Computed values

Crystal; Space group; Case; Method; Remark; Result
InAl7N8; Cm; Ge on Al's site, an ordered alloy, on the 4b site with 4 N neighbours at a mean 1.89 Å; r²SCAN with HSE06 band edges; "a further charge may be stable; this method missed its lab check"; "highest stable charge q 1 e; lowest charge state that is stable 0.00 e"
Al0.67Sc0.33N:B (16.7 cat%), layered hexagonal structure with the layers fixed flat; -; clamped to the wurtzite phase's (0001) plane at -2% biaxial strain, one quasi-random Al24Sc16B8N48 cell; r²SCAN+rVV10; -; "cell volume per cation 21.04 Å³; c/a 1.549; (σxx + σyy)/2 with z along the plane normal, tensile positive -14.2 GPa"
short-circuited capacitor of tetragonal P4mm BaTiO3(001) with Ru-terminated RuAl(001) electrodes; -; 17 cation planes thick, ending in BaO, CsCl-type RuAl strained to fit the film, abrupt single-domain model; LDA on r²SCAN+rVV10 geometries; "not checked against measurements; the electrode is strained by up to 5.9%; carriers spilled into the film in r2SCAN+rVV10, so barriers and fields reflect a pinned band edge, not the interface"; electric field across the film thickness (negative when opposing the polarisation) -0.5 MV/cm
removal of one neutral iodine atom from ScCl2I⁺ in vacuum to leave ScCl2⁺; -; -; ωB97M-V//ωB97X-D3(BJ); not checked against measurements; dissociation energy D_0 1.04 eV